First-principles data

Compound & Space group & Case & Functional & Remark & Surface energy [J/m²] \\
\hline
Pt2Ni5Ga2 & C2/m & (001) surface, 11.0 Å film & DFT-PBEsol & - & 1.83 \\
Hf$_{2}$IrPd (0 0 1) & C2/m & 6.6 Å thick & DFT-PBEsol & - & 2.18 \\
Ir8Pd & I4/mmm & (100) surface, 8.1 Å film & DFT (LDA) & doubtful: it includes the strain energy of another functional's geometry & 3.88 \\
MgNiSi (0 1 0) & Pnma & 7.9 Å thick & DFT-PBEsol & - & 1.55 \\
ScZrRuCo (1 1 0) & P4mm & 6.7 Å thick & DFT (r2SCAN) & doubtful: it includes the strain energy of another functional's geometry & 2.16 \\
Ba2PtPd & P21/m & (010) surface, 6.9 Å film & DFT (r2SCAN) & - & 0.63 \\
ScAuIn (11-20) & P-6m2 & 7.0 Å thick & hybrid DFT (HSE06) & doubtful: it includes the strain energy of another functional's geometry & 1.22 \\
HfAu$_{4}$Ga (1 0 0) & Cmmm & 9.8 Å thick & hybrid DFT (HSE06) & doubtful: it includes the strain energy of another functional's geometry & 1.05 \\